Pt2Si3 (P6_3/mmc) was studied in r2SCAN, where its hyperbolic bandwidth equals 0.00 eV, its chroma C* equals 3, its lightness L* equals 71, its CIELAB a* equals 3, its b* component in CIE L*a*b* color space equals 2 and its minimum principal-axis plasma energy ħω_p,min equals 4.94 eV. Within HSE06+D3, BiSbS3 (Pnma) is found to have a theoretical smallest direct band-gap energy Eg,dir of 1.79 eV, a ρ of 6.08 g/cm^3 and an energy relative to the most stable decomposition products of 5 meV atom⁻¹. Within full matrix elements in PBEsol, on HSE06's bands, CsAsCl4 (P2_1) is found to have an electron mobility μe (full matrix elements) of 2.1 cm²/Vs. Within HSE06, Cs2P2S6 (Immm) is found to have a theoretical band gap of 2.9 eV. half-Heusler ScRhTe was studied in r²SCAN+rVV10, where its bulk elastic modulus equals 125 GPa. Sr2PdIn3 (Cm) was studied in phonons alone in r²SCAN, at 300 K, where its electronic mean free path ℓ at T = 300 K from r²SCAN, with any spin–orbit coupling correction included equals 12.4 nm and its resistivity due to phonon scattering at 300 K, calculated with the r2SCAN functional and any correction for spin-orbit interaction equals 30.18 μΩ·cm. Ba2ZnSi2O7 (C2/c) was studied in r2SCAN, where its ρ equals 4.72 g/cm^3, its energy relative to the most stable decomposition products equals -18 meV atom⁻¹ and its E_coh equals 5.90 eV atom⁻¹. Experimentally, Ba2ZnSi2O7 (C2/c) has a density of 4.75 g/cm³ (Eu-doped). Sr2Au6Si3 (R-3c) (treated as non-magnetic) was studied in r2SCAN, where its volume equals 20 Å3/atom.